Computed values

We ran ωB97X-D3(BJ) on the transition structure for gas-phase silyl-group transfer between MoO2F2 and SiH2Cl2 to form MoO2(SiHCl2)F and HF (on the singlet potential energy surface) and found that its forming H–F bond length is 1.16 Å and its Mayer bond order of the forming H-F bond is 0.44.